Calculations on dissolved Na in NiAl (space group Pm-3m) (rich limits set by the pure elements or spontaneous vacancies, ignoring other compounds) with PBEsol on r²SCAN geometries (remark: the same calculation in r2SCAN missed its lab check; this route is in doubt) yield an equilibrium activation energy for diffusion by the Ni vacancy mechanism, relative to its most stable site (Ni-rich limit) of 5.41 eV, a Q (V_Al mechanism, equilibrium, Ni-rich, from the most stable site) of 2.80 eV, a Q (V_Ni mechanism, equilibrium, Al-rich, from the most stable site) of 2.63 eV and an equilibrium activation energy for diffusion by the Al vacancy mechanism, relative to its most stable site (Al-rich limit) of 4.48 eV.